| Formula | Case | Theory | Remark | Core-level Si 2p3/2 binding-energy shift (relative to Si bonded to 2 N and 2 C in gaseous SiMe2(NMe2)2) [eV] | Initial-state part of the Si 2p3/2 shift (relative to Si bonded to 2 N and 2 C in gaseous SiMe2(NMe2)2) [eV] | Final-state (screening) part of the Si 2p3/2 shift (relative to Si bonded to 2 N and 2 C in gaseous SiMe2(NMe2)2) [eV] |
|---|---|---|---|---|---|---|
| (101) surface of α-cristobalite SiO2 with a single-silanol density of 4.9 nm⁻² | Si atom (in C4H11NSi; bonded to N and 2 C, and to O of the surface) of the adsorbed product of the step O-SiMe2(NMe2)* + H → O-SiMe(NMe2)(CH2)* + H2 (earlier: SiMe2(NMe2)2 binds at O-H and loses NMe2 as HNMe2), at a coverage of 0.61/nm² | r²SCAN ΔSCF on r²SCAN+rVV10 geometries | not checked against measurements; the product may have lower forms | 1.18 | 1.58 | -0.40 |